First-principles data

BN: monolayer hexagonal BN with 3 C added and 1 N removed, structure c4e534 by PBEsol → E_rel (start = 0) -0.34 eV